We ran r2SCAN on tetragonal MgNiSn4 in I4/mcm, no. 140 and found that its 400–700 nm absorption cross section per volume of a sphere in water in the small-particle limit is 8.9 μm²/μm³ and its 700–1350 nm absorption cross section per volume of a sphere in water in the small-particle limit is 3.5 μm²/μm³.
We ran r2SCAN on rhombohedral Pd3AuSb8 in R-3, no. 148 and found that its 400–700 nm absorption cross section per volume of a sphere in water in the small-particle limit is 9.3 μm²/μm³ and its 700–1350 nm absorption cross section per volume of a sphere in water in the small-particle limit is 2.8 μm²/μm³.
We ran r2SCAN on orthorhombic Sc6Rh5Al in Immm, no. 71 and found that its 400–700 nm absorption cross section per volume of a sphere in water in the small-particle limit is 21 μm²/μm³ and its 700–1350 nm absorption cross section per volume of a sphere in water in the small-particle limit is 5.9 μm²/μm³.
When tetragonal Sr2NiPt3Sn4 in P-4m2, no. 115 is calculated with r2SCAN, the 400–700 nm absorption cross section per volume of a sphere in water in the small-particle limit is 31 μm²/μm³ and the 700–1350 nm absorption cross section per volume of a sphere in water in the small-particle limit is 5.5 μm²/μm³.
We ran r2SCAN on tetragonal SrPt2Cd4 in P42/mnm, no. 136 and found that its 400–700 nm absorption cross section per volume of a sphere in water in the small-particle limit is 21 μm²/μm³ and its 700–1350 nm absorption cross section per volume of a sphere in water in the small-particle limit is 5.6 μm²/μm³.
When orthorhombic Mg5Rh6Ge in Immm, no. 71 is calculated with r2SCAN, the 400–700 nm absorption cross section per volume of a sphere in water in the small-particle limit is 21 μm²/μm³ and the 700–1350 nm absorption cross section per volume of a sphere in water in the small-particle limit is 7.1 μm²/μm³.
When orthorhombic Ca2LaAg3 in Cmmm, no. 65 is calculated with r2SCAN, the 400–700 nm absorption cross section per volume of a sphere in water in the small-particle limit is 36 μm²/μm³ and the 700–1350 nm absorption cross section per volume of a sphere in water in the small-particle limit is 7.9 μm²/μm³.
We ran r2SCAN on BaMg2Ga6 in Immm and found that its 400–700 nm absorption cross section per volume of a sphere in water in the small-particle limit is 11 μm²/μm³ and its 700–1350 nm absorption cross section per volume of a sphere in water in the small-particle limit is 4.1 μm²/μm³.
When orthorhombic TbTe3 in Cmcm, no. 63 is calculated with r²SCAN+rVV10, the 400–700 nm absorption cross section per volume of a sphere in water in the small-particle limit is 23 μm²/μm³ and the 700–1350 nm absorption cross section per volume of a sphere in water in the small-particle limit is 1.9 μm²/μm³.
We ran r²SCAN+U on trigonal LaCoRuO6 in P312, no. 149 and found that its 400–700 nm absorption cross section per volume of a sphere in water in the small-particle limit is 12 μm²/μm³ and its 700–1350 nm absorption cross section per volume of a sphere in water in the small-particle limit is 3.1 μm²/μm³.
When SmAgAs2 in Pnma is calculated with r2SCAN, the 400–700 nm absorption cross section per volume of a sphere in water in the small-particle limit is 12 μm²/μm³ and the 700–1350 nm absorption cross section per volume of a sphere in water in the small-particle limit is 3.5 μm²/μm³.
When tetragonal Y3MgCo2 in P4/mmm, no. 123 is calculated with r2SCAN, the 400–700 nm absorption cross section per volume of a sphere in water in the small-particle limit is 17 μm²/μm³ and the 700–1350 nm absorption cross section per volume of a sphere in water in the small-particle limit is 7.5 μm²/μm³.